{"formula": "Y-Pd-Zn compound Y₃PdZn₂", "sg": "#123", "case": "neutral point defect Va(Zn), supercell size: 24 atoms", "xc": "PBEsol", "density of states within about 0.4 eV of the Fermi level [states/eV per atom]": 0.767}
{"formula": "tungsten phosphide (WP₂)", "sg": "#12", "case": "neutral point defect Cᵢ, supercell size: 36 atoms", "xc": "PBEsol", "density of states within about 0.4 eV of the Fermi level [states/eV per atom]": 0.286}
{"formula": "Ti-Al compound TiAl₃", "sg": "#139", "case": "point defect Ta(Al) (site 5 of 5), 8.33% Ta doping", "xc": "r²SCAN+rVV10", "density of states within about 0.4 eV of the Fermi level [states/eV per atom]": 0.414}
{"formula": "Nb₂AlC MAX phase", "sg": "#194", "case": "point defect La(Nb), sublattice concentration 1/16", "xc": "r²SCAN", "density of states within about 0.4 eV of the Fermi level [states/eV per atom]": 0.362}
{"formula": "La-Al compound La₆Al₇", "sg": "#166", "case": "point defect Y(La) (16-fold site), sublattice concentration 1/12", "xc": "LDA", "density of states within about 0.4 eV of the Fermi level [states/eV per atom]": 0.689}
{"formula": "Y-Pd-Ag-Ga compound Y₄PdAg₂Ga", "sg": "#166", "xc": "PBEsol", "density of states within about 0.4 eV of the Fermi level [states/eV per atom]": 0.684}
{"formula": "mercury chromium selenide (HgCr₂Se₄)", "sg": "#141", "case": "point defect Al(Hg), sublattice concentration 1/4", "xc": "r²SCAN", "density of states within about 0.4 eV of the Fermi level [states/eV per atom]": 0.177, "spin polarisation near the Fermi level [%]": 83.27, "net spin moment of the cell [μB]": 24.83, "largest spin moment on one atom [μB]": 3.167}
{"formula": "barium iridium platinum germanide (Ba₂IrPtGe)", "sg": "#129", "case": "point defect Ga(Ge), 25% Ga doping", "xc": "r²SCAN+SOC", "density of states within about 0.4 eV of the Fermi level [states/eV per atom]": 0.358}
{"formula": "Sr₂Pd₄GeAs₃", "sg": "#21", "xc": "r²SCAN+rVV10", "density of states within about 0.4 eV of the Fermi level [states/eV per atom]": 0.487}
{"formula": "Zr-Co-Au compound Zr₃Co₂Au", "sg": "#123", "case": "neutral point defect Zr(Co), supercell size: 24 atoms", "xc": "r²SCAN", "density of states within about 0.4 eV of the Fermi level [states/eV per atom]": 0.798, "spin polarisation near the Fermi level [%]": 15.61, "net spin moment of the cell [μB]": 8.051, "largest spin moment on one atom [μB]": 1.363}
{"formula": "Hf5In3", "sg": "P63/mcm", "xc": "BLYP", "density of states within about 0.4 eV of the Fermi level [states/eV per atom]": 0.892}
{"formula": "TaW₃S₂Se₆", "sg": "#156", "case": "point defect As(S) (site 2 of 2), sublattice concentration 1/6", "xc": "HSE06+D3(BJ)", "density of states within about 0.4 eV of the Fermi level [states/eV per atom]": 0.227}
{"formula": "Mg6Y3ScCo4", "sg": "Cm", "xc": "PBEsol", "density of states within about 0.4 eV of the Fermi level [states/eV per atom]": 0.843, "energy of mixing from Mg3Y2Co2 and Mg3Sc2Co2 in the Cmmm structure [meV/atom]": 9.349}
{"formula": "strontium manganese platinum silicide (Sr₂MnPt₃Si₄)", "sg": "#21", "case": "point defect Cu(Pt) (4-fold site), sublattice concentration 1/9", "xc": "r²SCAN+rVV10", "density of states within about 0.4 eV of the Fermi level [states/eV per atom]": 0.413, "spin polarisation near the Fermi level [%]": 0.98, "net spin moment of the cell [μB]": 10.37, "largest spin moment on one atom [μB]": 3.669}
{"formula": "Sr-Ni-Sn compound Sr₂Ni₆Sn", "sg": "#12", "xc": "SG4", "density of states within about 0.4 eV of the Fermi level [states/eV per atom]": 1.133}
{"formula": "Ti3VFe4", "sg": "P4/mmm", "case": "Co substituting for Fe (8-fold site), 1 in 16", "xc": "PBEsol", "density of states within about 0.4 eV of the Fermi level [states/eV per atom]": 0.857, "spin polarisation near the Fermi level [%]": 25.94, "net spin moment of the cell [μB]": 3.361, "largest spin moment on one atom [μB]": 0.660}
{"formula": "Sc2SiS", "sg": "Cmcm", "xc": "r²SCAN", "density of states within about 0.4 eV of the Fermi level [states/eV per atom]": 0.483}
{"formula": "TiNbCN", "sg": "P-6m2", "case": "neutral Nb vacancy (next to 4 C and 1 N), 36-atom cell", "xc": "vdW-DF3-opt1", "density of states within about 0.4 eV of the Fermi level [states/eV per atom]": 0.394}
{"formula": "CaZnAl", "sg": "C2/m", "case": "neutral O interstitial, 36-atom cell", "xc": "HSE06", "density of states within about 0.4 eV of the Fermi level [states/eV per atom]": 0.378}
{"formula": "titanium cobalt silicide (TiCo₆Si₆)", "sg": "#162", "case": "point defect Ga(Si) (site 1 of 3), sublattice concentration 1/18", "xc": "HSE06", "density of states within about 0.4 eV of the Fermi level [states/eV per atom]": 0.233, "largest spin moment on one atom [μB]": 0.708}
{"formula": "MgLaSc2Pd4", "sg": "R-3m", "case": "Hf substituting for Sc, 1 in 8", "xc": "optB88-vdW", "density of states within about 0.4 eV of the Fermi level [states/eV per atom]": 0.653}
{"formula": "tantalum aluminum carbide (Ta₄AlC₃)", "sg": "#194", "xc": "r²SCAN", "density of states within about 0.4 eV of the Fermi level [states/eV per atom]": 0.313}
{"formula": "Ta-Fe-Zn compound TaFe₄Zn", "sg": "#216", "case": "point defect Sc(Ta), sublattice concentration 1/4", "xc": "GAM", "density of states within about 0.4 eV of the Fermi level [states/eV per atom]": 0.907, "spin polarisation near the Fermi level [%]": -43.99, "net spin moment of the cell [μB]": 34.93, "largest spin moment on one atom [μB]": 2.484}
{"formula": "Ni6GeTe2", "sg": "I4mm", "case": "Se substituting for Te (8-fold site), 1 in 8", "xc": "AM05", "density of states within about 0.4 eV of the Fermi level [states/eV per atom]": 0.683}
{"formula": "Ti3Ni", "sg": "Imm2", "case": "Pt substituting for Ni, 1 in 9", "xc": "PBEsol", "density of states within about 0.4 eV of the Fermi level [states/eV per atom]": 1.196}
{"formula": "silver fluoride (AgF₃)", "sg": "#204", "xc": "HSE06", "density of states within about 0.4 eV of the Fermi level [states/eV per atom]": 0.199}
{"formula": "Ru-Rh-Al compound RuRh₂Al₃", "sg": "#123", "xc": "HSEsol", "density of states within about 0.4 eV of the Fermi level [states/eV per atom]": 0.186}
{"formula": "titanium tungsten niobium selenide (TiW₂NbSe₈)", "sg": "#187", "case": "point defect Sb(W), sublattice concentration 1/8", "xc": "r²SCAN+rVV10", "remark": "doubtful: the cells may differ in a second way, such as a distortion that only some of them made, so their differences needn't come from the stated change", "density of states within about 0.4 eV of the Fermi level [states/eV per atom]": 0.395}
{"formula": "CaRhBi2", "sg": "P4/nmm", "case": "Mg substituting for Bi (8-fold site), 1 in 16", "xc": "r²SCAN", "density of states within about 0.4 eV of the Fermi level [states/eV per atom]": 0.557}
{"formula": "Ca5SbP2", "sg": "I4/mcm", "case": "neutral Sb-on-Ca antisite (3-fold site), 32-atom cell", "xc": "PBEsol", "density of states within about 0.4 eV of the Fermi level [states/eV per atom]": 0.293}
{"formula": "nickel boride (Ni₃B)", "sg": "#1", "case": "point defect Co(Ni) (next to 3 B and 10 Ni), sublattice concentration 1/24", "xc": "HSE06", "remark": "doubtful: the cells may differ in a second way, such as a distortion that only some of them made, so their differences needn't come from the stated change", "density of states within about 0.4 eV of the Fermi level [states/eV per atom]": 0.323, "spin polarisation near the Fermi level [%]": -8.83, "net spin moment of the cell [μB]": 9.696, "largest spin moment on one atom [μB]": 2.013}
{"formula": "hafnium zirconium tantalum nitride (HfZr₂Ta₃N₆)", "sg": "#156", "case": "point defect Ru(Ta) (site 1 of 3), sublattice concentration 1/12", "xc": "r²SCAN", "density of states within about 0.4 eV of the Fermi level [states/eV per atom]": 0.289}